Calculations on 23.5In2O3–42SnO2–22.2WO3–12.3SiO2 glass (mol%) with r2SCAN meta-GGA (remark: a learned potential made the glass) yield a static relative permittivity of 13.7.
Calculations on amorphous Co75B20W5 with r2SCAN meta-GGA (remark: a learned potential made the glass) yield a material density of 9.225 g/cm3, an average coordination number of 12.2, an avg. bond length of 2.421 Å and an energy of formation of 0.0599 eV/atom.
Calculations on 42.4Ta2O5–40HfO2–17.6Al2O3 glass (mol%) with r2SCAN+rVV10 (remark: a learned potential made the glass) yield a material density of 7.338 g/cm3, an E of 115 GPa, a mean cation coordination number of 5.64, an avg. bond length of 1.980 Å and an energy of formation of -3.22 eV/atom.
With r2SCAN meta-GGA, we obtain for 61.7Al2O3–25.2Nb2O5–13.1HfO2 glass (mol%) (remark: a learned potential made the glass) a static relative permittivity of 14.3.
With r2SCAN+rVV10, we obtain for 72.2ZrO2–18.3Al2O3–9.5HfO2 glass (mol%) (remark: a learned potential made the glass) a material density of 5.284 g/cm3, an E of 146 GPa, a mean cation coordination number of 5.99, an avg. bond length of 2.052 Å and an energy of formation of -3.54 eV/atom.
With r2SCAN with HSE06's shift, we obtain for amorphous Al44Hf40La16 oxynitride with 9% N (remark: a learned potential made the glass) a theoretical Eg (Tauc) of 4.64 eV and an index of refraction at 633 nm of 1.978.
Calculations on amorphous Sn38Zn35In27 oxide with r2SCAN meta-GGA (remark: a learned potential made the glass) yield a static relative permittivity of 15.3.
Calculations on 56.5SiO2–17.6Sc2O3–25.9MgO glass (mol%) with a learned potential yield a mass density ρm of 2.872 g/cm3, a number of atoms per unit volume of 77.88 atoms/nm³ and a mean cation coordination number of 4.715.